Computed values

At the SevenNet-l3i5 (machine-learned potential) level, a neutral interstitial lithium atom in orthorhombic SrCu2O3 (Cmmm) (relative to the pure elements, supercell of 36 atoms) shows a formation energy E_f of -1.42 eV.
According to LDA, a neutral interstitial copper atom in monoclinic Ga2AlN3 (Cm) (relative to the pure elements, supercell of 36 atoms) (remark: doubtful: it includes the strain energy of another functional's geometry) has a formation energy E_f of 5.80 eV.
At the PBEsol level, a neutral selenium antisite on the cadmium site (site 2 of 2) in a sheet of Cd2AsPSe6 (relative to the pure elements, supercell of 30 atoms) shows a formation energy E_f of 2.47 eV.
According to PBEsol+D3, a neutral vacant oxygen site (site 2 of 2) in orthorhombic GeSiO4 (C222_1) (relative to the pure elements, supercell of 24 atoms) (remark: doubtful: it includes the strain energy of another functional's geometry) has a formation energy E_f of 3.99 eV.